PtRh2O4 (P-3m1) by r2SCAN meta-GGA (remark: the magnetic order is undecided) → magnetic moment 0.14 Bohr magnetons per atom
Sc2NbB6 (P6/mmm) by r2SCAN meta-GGA → magnetic moment 0.00 Bohr magnetons per atom
K2AuP (Cmcm) by DFT (PBE) → magnetic moment 0.00 Bohr magnetons per atom
CsTaN2Br6 (R3m) by r2SCAN+rVV10 → magnetic moment 0.00 Bohr magnetons per atom
Rb2(OH)2·H2O (Amm2) by r2SCAN+rVV10 → magnetic moment 0.00 Bohr magnetons per atom
NaSrFe2O6 (P4/mmm) by r2SCAN+U → magnetic moment 0.82 Bohr magnetons per atom
germanium difluoride (P41212) by DFT (PBE) → magnetic moment 0.00 Bohr magnetons per atom
NaLi3GeO4 (P21/m) by DFT (PBE) → magnetic moment 0.00 Bohr magnetons per atom
Cs2SnAs2O6 (P-3m1) by r2SCAN+rVV10 → magnetic moment 0.00 Bohr magnetons per atom
Sc2Ru5B4 (Pbam) by r2SCAN meta-GGA → magnetic moment 0.00 Bohr magnetons per atom
CsFeO2 (Cc) by r2SCAN+U → magnetic moment 0.00 Bohr magnetons per atom
Sc3Al (P63/mmc) by DFT (PBE) → magnetic moment 0.21 Bohr magnetons per atom
S3O4Cl4 (P1) by rev-vdW-DF2 → magnetic moment 0.00 Bohr magnetons per atom
TaW4C4N (Amm2) by r2SCAN meta-GGA → magnetic moment 0.00 Bohr magnetons per atom
TiSnF8 (Pmn21) by r2SCAN+rVV10 → magnetic moment 0.00 Bohr magnetons per atom
Zr2Pt2Sn (P42/mnm) by r2SCAN meta-GGA → magnetic moment 0.00 Bohr magnetons per atom
barium orthoplumbate (P42/ncm) by r2SCAN meta-GGA → magnetic moment 0.00 Bohr magnetons per atom
Y2CBr (I41/amd) by r2SCAN meta-GGA → magnetic moment 0.00 Bohr magnetons per atom
Au7Cd (P-6m2) by r2SCAN meta-GGA → magnetic moment 0.00 Bohr magnetons per atom
Ag2NiF8 (P-1) by r2SCAN+U → magnetic moment 0.00 Bohr magnetons per atom
Li3P2O2N3 (P21) by r2SCAN meta-GGA → magnetic moment 0.00 Bohr magnetons per atom
RbTl3(CO3)Cl2 (Pm) by r2SCAN+rVV10 → magnetic moment 0.00 Bohr magnetons per atom
AgIn2S3I (Cm) by r2SCAN meta-GGA → magnetic moment 0.00 Bohr magnetons per atom
vanadium(III) chloride (P-1) by r2SCAN+U → magnetic moment 0.00 Bohr magnetons per atom
LiBaH3 (Pm-3m) by DFT (PBE) → magnetic moment 0.00 Bohr magnetons per atom
ScRe2 (Fd-3m) by r2SCAN meta-GGA → magnetic moment 0.00 Bohr magnetons per atom
AgPt3O6 (Cmmm) by r2SCAN meta-GGA (remark: the magnetic order is undecided) → magnetic moment 0.07 Bohr magnetons per atom
Ba2EuI6 (R-3) by DFT (PBE) → magnetic moment 0.78 Bohr magnetons per atom
Li7Cd4Al2P7 (P1) by r2SCAN meta-GGA → magnetic moment 0.00 Bohr magnetons per atom
BaPb4Sb2Te3 (R-3m) by optB86b-vdW → magnetic moment 0.00 Bohr magnetons per atom
Cu3CoO4 (Pmma) by r2SCAN+U → magnetic moment 0.00 Bohr magnetons per atom
Cs2CuFeO4 (I-4) by r2SCAN+rVV10 → magnetic moment 0.38 Bohr magnetons per atom